First-principles data

monoclinic TiMoS3 in P2_1/m / r2SCAN / Drude plasma frequency: 2.46 eV / √⟨v_F²⟩: 3.32 ×10⁵ m/s / ρλ: 28.5 ×10⁻¹⁶ Ω m² / min. plasma freq.: 2.00 eV / plasma frequency along the direction where it is highest: 2.70 eV / ρ × λ (best axis): 24.3 ×10⁻¹⁶ Ω m²
Ti6Ge2Sb in P-62m / r2SCAN / B0: 132 GPa